First-principles data

Task: estimate the optB88-vdW//rev-vdW-DF2 result for RhF2 on the Al/Rh-terminated (110) surface of RhAl at an initial Cl coverage of 3.0 atoms nm⁻² (simulation cell of 1.01 nm² in the surface plane) (remark: the same calculation in rev-vdW-DF2 missed its lab check on clean surfaces).
Answer: E_f [reference phases: Rh(s), HF(g), H2(g)] -0.61 eV and change in adsorbate binding energy from the clean surface (positive = weakened, negative = strengthened) -0.05 eV

Q: What does HISS give for interstitial H near the interface of Al2O3 on In-terminated InP(001) (0.7 Å into the amorphous Al2O3 from interface 2, the lower cation-terminated (001) face of InP against Al2O3, bonded to 1 O at charge +1, bonded to 1 In at charge -1, Fermi level at the VBM of InP, against H2 molecules) (remark: one site in one model; includes a wider rearrangement of the stack; its depth differs with its charge; not checked against measurements)?
A: The E_form(q = +1) is -1.94 eV.

Task: estimate the HSE06 result for an O vacancy near the interface of amorphous La2O3 on amorphous SiO2 (6.1 Å into the amorphous La2O3 from interface 1, at a site bonded to 4 La, Fermi level at the VBM of amorphous La2O3, against O2 molecules) (remark: one site in one model; a nearby site is lower; a lower state of another sort isn't counted; a lower structure may be missing; not checked against measurements).
Answer: E_form(q = +2) -1.15 eV

Q: What does optB88-vdW//rev-vdW-DF2 give for PF2* on Al-terminated NiAl(100) (remark: the same calculation in rev-vdW-DF2 missed its lab check; an adsorbate has partly split)?
A: The formation energy referenced to gas-phase HF, PH3 and H2 is -3.56 eV.

Task: estimate the HISS result for a near-interface O_i at the GaN(0001)/Al2O3 interface (3.8 Å into the amorphous Al2O3 from interface 1, the Ga face, (0001), of GaN against Al2O3, bonded to 2 Al + 1 O at charge 0, bonded to 3 Al at charge -2, Fermi level at the VBM of GaN, against O2 molecules) (remark: one site in one model; not checked against measurements).
Answer: E_form(q = 0) 0.62 eV, E_form(q = -1) 2.38 eV and E_form(q = -2) 3.19 eV

Task: estimate the RPBE//rev-vdW-DF2 result for SiH3SiH2 adsorbed on Si-terminated CoSi2(111) precovered with 1.3 iPr-amd per nm² (1.49 nm² cell, iPr-amd: N,N'-diisopropylacetamidinate) (remark: the same calculation in rev-vdW-DF2 missed its lab check on clean surfaces).
Answer: formation energy relative to SiH4(g) and H2(g) 0.65 eV

Task: estimate the RPBE//rev-vdW-DF2 result for CH3CH2CHC adsorbed on Si-terminated HfSi(210) (axes b < c < a) (remark: the same calculation in rev-vdW-DF2 missed its lab check).
Answer: formation energy relative to CH4(g) and H2(g) 4.39 eV

Task: estimate the optB88-vdW//rev-vdW-DF2 result for cyclo[C(CH3)CH2CH2CH2CH2] adsorbed on Al-terminated D0₂₃-ZrAl3(110) (remark: the same calculation in rev-vdW-DF2 missed its lab check).
Answer: formation energy relative to CH4(g) and H2(g) 3.95 eV

Q: What does HSE06 give for interstitial H near the interfaces of ZrO2 on an interfacial SiO2 layer on Si(001) (0.7 Å into the amorphous SiO2 from interface 2, the first interface of SiO2 with ZrO2, bonded to 1 O at charge +1, bonded to 2 Zr at charge -1, Fermi level at the VBM of Si, against H2 molecules) (remark: one site in one model; its depth differs with its charge; not checked against measurements)?
A: The E_form(q = -1) is 0.83 eV.

Q: What does RPBE//rev-vdW-DF2 give for SiH3SiH2 on Si-precovered Ir(211) (3.7 Si/nm²) (simulation cell of 1.09 nm² in the surface plane) (remark: the same calculation in rev-vdW-DF2 missed its lab check on clean surfaces; a pose with a barely broken bond is lower; an adsorbed state may be short-lived)?
A: The formation energy relative to SiH4(g) and H2(g) is -0.29 eV.

Q: What does optB88-vdW//rev-vdW-DF2 give for N* on chd-precovered Ru(0001) (1.9 chd nm⁻²) (1.59 nm² cell, chd: 1,3-cyclohexadiene) (remark: the same calculation in rev-vdW-DF2 missed its lab check on clean surfaces)?
A: The formation energy relative to NH3(g) and H2(g) is -0.34 eV.

Q: What does HSE06 give for Hf substituting for Zn near the a-HfO2/a-InGaZn4O7 interface (d = 0.2 Å from interface 1 (a-HfO2 side), 4-coordinated by O, E_F = E_V of a-InGaZn4O7, reservoirs hcp Hf and hcp Zn) (remark: one site in one model; a hybrid's energy for a metal is a doubtful reference; not checked against measurements)?
A: The E_form(q = +2) is -10.14 eV.

Q: What does HSE06 give for interstitial carbon near the 4H-SiC(11-20)/SiO2 interface (1.3 Å into the amorphous SiO2 from interface 2, bonded to 1 C + 1 H + 1 O + 1 Si at charge +2, bonded to 1 O + 2 Si at charge -2, Fermi level at the VBM of 4H-SiC, against graphite) (remark: one site in one model; includes a wider rearrangement of the stack; not checked against measurements)?
A: The E_form(q = -1) is 7.45 eV and the E_form(q = -2) is 11.27 eV.

Task: estimate the HSE06 result for an oxygen vacancy near the a-SiO2/β-Ga2O3(-201) interface (1.2 Å into the β-Ga2O3 from interface 2, at a site bonded to 3 Ga + 1 Si, Fermi level at the VBM of β-Ga2O3, against O2 molecules) (remark: one site in one model; not converged with the cell's size; not checked against measurements).
Answer: E_form(q = +2) -0.87 eV

Task: estimate the r²SCAN+rVV10//rev-vdW-DF2 result for cyclo[CH2CH2CH2CHCH2CH2CHCH] adsorbate on the Al/Cu-terminated (101) surface of the θ phase of CuAl2 (remark: the same calculation in rev-vdW-DF2 missed its lab check).
Answer: formation energy relative to CH4(g) and H2(g) 7.41 eV

Task: estimate the HSE06+D3(BJ) result for a W vacancy near the interface of amorphous HfO2 on monolayer WSe2 (3.2 Å into the monolayer WSe2 from interface 1, at a site bonded to 6 Se, Fermi level at the VBM of monolayer WSe2, against bcc W) (remark: one site in one model; the defect moves or rebonds away from this site; not converged with the cell's size; a hybrid's energy for a metal is a doubtful reference; not checked against measurements).
Answer: E_form(q = +3) 4.76 eV